DFT results

Within HSE06 hybrid DFT, Cd₂Hg₄SeTe₅ (space group Cm) (lattice parameters set to Hg₄Zn₂SeTe₅ values) is found to have a calculated E_gap of 0.52 eV.

RhPt3 (space group Pm-3m) was studied in r2SCAN meta-GGA, where its calculated E_gap equals 0.00 eV.

Cu₄IrTi (space group F-43m) was studied in rSCAN, where its calculated E_gap equals 0.00 eV.

As measured, O2Si (P3221) has a band gap of 9.0 eV (quartz, approximate). Within DFT-LDA, α-quartz O₂Si (space group P3₂21) is found to have a calculated E_gap of 5.85 eV.

CdGeO₆Te (space group P-31c) was studied in B1WC, where its calculated E_gap equals 3.55 eV.

Ni₆Pd₃Pt (space group Pm) (Pm configuration, 54% heteroatomic pairs) was studied in HISS, where its calculated E_gap equals 0.00 eV.

Within HSE06 hybrid DFT, Pt₂Se₅Te₃V₂ (space group P3m1) is found to have a calculated E_gap of 0.00 eV.

Cs₂Li₂NiPdSe₄ (space group Pmm2) was studied in r2SCAN meta-GGA, where its calculated E_gap equals 0.69 eV.